{"compound": "gas-phase dissociation TiCl2(NEt2)⁺ (rearranged) → TiCl(NEt2) + Cl⁺", "method": "ωB97M-V//ωB97X-D3(BJ)", "remark": "not checked against measurements", "energy of dissociation at 0 K [eV]": 10.30}
{"compound": "CHC(O)O + O → CC(O)O + OH reaction with all species adsorbed on Ir(211)", "method": "harmonic transition-state theory on RPBE//rev-vdW-DF2", "log10 of the forward rate constant in s⁻¹ at 200 °C, per site at unit coverages": -6.0, "log10 of the forward rate constant in s⁻¹ at 300 °C, per site at unit coverages": -2.7, "log10 of the forward rate constant in s⁻¹ at 400 °C, per site at unit coverages": -0.4, "log10 of the site-normalized backward rate constant in s⁻¹ at unit coverages, 300 °C": -6.3}
{"compound": "ligand substitution in aqueous medium ([NbO(OH)3(H2O)2] + H⁺ + HSO4⁻ ⇄ [Nb(SO4)(OH)3(H2O)2] + H2O)", "system": "ligand, in any protonation state: sulfate", "method": "ωB97M-V/SMD//B3LYP-D4 with 12 explicit outer waters", "remark": "not checked against measurements, and ωB97M-V/SMD's mean absolute error on binding constants is 1.8 log units", "logarithm of the equilibrium constant (log_10 K) at 25 °C": 4.5, "ΔrG⦵(25 °C) [kJ mol⁻¹]": -25.6}
{"compound": "ordered Hf0.5Zr0.5O2", "space_group": "Pc, no. 7", "system": "C on the O site adjacent to C on the O site, polar orthorhombic phase, Hf and Zr in alternate (001) planes, charge 0, on the O site with 2 Hf at 2.12 to 2.24 Å and 2 Zr at 2.15 to 2.26 Å and the O site with 2 Hf at 2.13 to 2.25 Å and 2 Zr at 2.13 to 2.26 Å, atom: C with 1 C at 1.36 Å, 2 Zr at 2.18 to 2.21 Å and 2 Hf at 2.32 to 2.58 Å, part of the defect", "method": "HSE06 ΔSCF on r2SCAN geometries", "remark": "such values missed their lab check", "C 1s core-level binding energy shift relative to substitutional C on the O site in charge state -2 [eV]": 2.61}
{"compound": "clean GaN(0001) with N adatoms", "system": "reaction 2 N (adatoms) → N2(g) (desorption of a group V dimer) at two adatoms in neighbouring hollows (bare N and bare N), not counting the cost of moving one adatom there from the 2×2 pattern, 1.05 nm² cell", "method": "rev-vdW-DF2//r2SCAN+rVV10", "remark": "not checked against measurements; a spin crossing wasn't calculated; its electronic state is in doubt", "reaction barrier [eV]": 2.33}
{"compound": "bare (0001) surface of α-Al2O3", "system": "surface O atom (bonded to 3 Al; 0.1 Å below the surface's top heavy atom; one of 21 alike)", "method": "HSE06 ΔSCF on r2SCAN+rVV10 geometries", "vacuum-referenced O 1s core-level binding energy calibrated against one experimental peak [eV]": 535.40, "binding energy offset of the oxygen 1s photoemission peak from the substrate's own peak [eV]": 0.16}
{"compound": "monoclinic HfO2", "space_group": "P21/c", "system": "F on O's site next to a vacancy of O, on the O site with 3 Hf neighbours at a mean 2.08 Å and the O site with 3 Hf neighbours at a mean 2.08 Å, net spin 1 μB at charge +2 and 0 μB at charge +1, in a metastable form at charge +1", "method": "r2SCAN", "remark": "the pair isn't bound at some charges; this method missed its lab check", "E(+2/+1) - E_VBM [eV]": 3.20, "E_CBM - E(+2/+1) [eV]": 1.39}
{"compound": "nitrided SiO2 film on a 4H-SiC(11-20) substrate", "system": "N atom (bonded to 3 Si at 1.73 to 1.88 Å; 1.9 Å from the defect's centre; 0.9 Å into the 4H-SiC from the interface) at a Si dangling bond (backed by two C and one N) (charge -1; 0.4 Å into the 4H-SiC from the interface) in a stack", "method": "r2SCAN ΔSCF on HSE06 geometries", "remark": "atoms' shifts narrowly missed their lab check; one small model of the interface", "N 1s core-electron binding energy (CEBE) from the 4H-SiC VBM, with one-line calibration to experiment [eV]": 395.23}